Calculated properties

thermal atomic layer deposition of Cu on Cu(111) with Cu(P(CH₃)₃)(acac) as precursor and (CH₃)₃CNH₂ as co-reactant, doses: 10 Pa for 2 s then 100 Pa for 10 s, with 5 s purges, acac: acetylacetonate by a mean-field microkinetic model on rev-vdW-DF2 (worse than guessing on published processes) (remark: this model missed its lab check; the model has no sink for the precursor's carbon, so any that stays limits growth; unlimited, CVD-like growth from an endless supply of gas; not yet steady) → net GPC (Cu, 100 °C) 18000 atoms/nm²